Computed values

crystal, space group, case, method, remark, result, observed
YNbN2S, P-6m2, "(11-20) surface, 7.3 Å film", DFT (PBE), doubtful: it includes the strain energy of another functional's geometry, surface energy per unit area 0.70 J/m², -
ordered Sn0.5Si0.5O2, C2, -, DFT-LDA, -, volume per atom 16.6 A^3/atom, -
VLiF4, I4_1/a, "(110) slab, thickness t = 3.4 Å", DFT (PBEsol), -, E_vac − E_VBM 5.02 eV, -
ordered Ga0.125Al0.875, R-3m, "(11-20) slab, thickness t = 4.1 Å", PET-MAD-S 1.6 (machine-learned potential), -, surface energy per unit area 0.99 J/m², -
In3NAs2, I-4m2, "(100) slab, thickness t = 4.1 Å", DFT (PBE), doubtful: it includes the strain energy of another functional's geometry, surface energy per unit area 0.41 J/m², -
W5Ti, Cmmm, -, DFT (PBE), -, lattice parameter a 3.176 Å; unit-cell edge length b 13.48 Å; c lattice constant 4.498 Å; D_calc 16.67 g/cc; average nearest-neighbor distance 2.723 Å; minimum distance between any two atoms 2.697 Å, -
tetragonal LiH2N, -, "neutral Li-site vacancy (13-fold site), 32-atom simulation cell, with respect to the elemental phases", MACE-MPA-0+D3(BJ) (machine-learned potential), -, formation energy E_f 2.21 eV, -
Zn2STe, R3m, "Cu substituting for Zn (next to 3 S and 1 Te), 1 in 14", DFT (PBEsol), -, energy of substitution 0.93 eV, -
Ti5Te4, I4/m, "neutral N in an interstitial position, 27 atoms/cell", DFT (PBE), -, average DOS within approximately ±0.4 eV of the Fermi level 0.822 states/eV per atom, -
SnTiS2Te2, -, 2D sheet, r2SCAN+D3(BJ)-ATM, doubtful, workfunction 5.54 eV, -
CoMo, -, "(101)-oriented slab, ≈8-Å-thick layer, film plane {111} in the underlying cubic frame, outermost Co exchanged for Ni", DFT (PBE), -, average DOS within approximately ±0.2 eV of the Fermi level 0.904 states/eV per atom, -
TiO2-II, Pbcn, "(100) surface, 4.6 Å film", DFT (PBE), -, E_vac − E_VBM 7.91 eV, "TiO2 (anatase, I41/amd): ionisation energy = 7.3 eV (valence band maximum relative to vacuum)"
L21 AlFe2Nb, -, -, MACE-MPA-0+D3(BJ) (machine-learned potential), -, volume per atom 12.7 A^3/atom, -
WTaGeSi3, Amm2, "Si-site Sb (next to 5 Si, 2 Ta and 3 W), 1-in-18 replacement", SCAN, -, average DOS within approximately ±0.4 eV of the Fermi level 0.250 states/eV per atom, -
calcium diantimonide, P2_1/m, "Sb-site Pb (6-fold site), 1-in-16 replacement", PET-OMat-S (machine-learned potential), -, energy of substitution 0.29 eV, -
Al3GaN3P, P3m1, -, MACE-MPA-0 (machine-learned potential), -, K_0 142 GPa, -
vacancy-ordered double perovskite rubidium hexabromostannate, -, "(111) slab, thickness t = 18.4 Å", HSE06@PBE, -, computed band gap 2.47 eV, -
TiRuRhAl, P4mm, -, PET-MAD-S 1.6 (machine-learned potential), -, elastic stiffness c44 84.66 GPa; Poisson's ratio (Hill) 0.263; aggregate compressional wave velocity V_P 6.222 km/s; transverse sound velocity v_t of the polycrystalline aggregate 3.526 km/s; Debye temperature Θ_D from the average sound velocity 484.4 K, -
Ti2ZrHfO8, P2, -, DFT (PBEsol), -, mean clamped-ion dielectric constant 5.357; n_∞ (orientational average) 2.315, -
chalcopyrite AgInSe2, I-42d, "neutral Cu interstitial, 32-atom cell", PBE+D3(BJ), -, computed energy gap between occupied and unoccupied states 0.000 eV, -
tetragonal Ni2BaAs2, -, "(101) slab, thickness t = 7.7 Å", DFT (PBE), -, average DOS within approximately ±0.2 eV of the Fermi level 0.670 states/eV per atom, -
ε-InAu3, -, "(100) slab, thickness t = 4.7 Å", DFT (PBEsol), doubtful: it includes the strain energy of another functional's geometry, surface energy per unit area 1.01 J/m², -
silica, -, "(0001)-oriented slab, thickness ≈ 7 Å", DFT (PBEsol), -, lattice parameter a 4.948 Å; unit-cell edge length b 8.570 Å; average nearest-neighbor distance 1.589 Å; geometric thickness (center to center of the outermost atoms) 6.425 Å, -
ordered TiSi0.5Ge1.5, C2, "(100) slab, thickness t = 6.5 Å", DFT-LDA, -, computed band gap 0.00 eV, -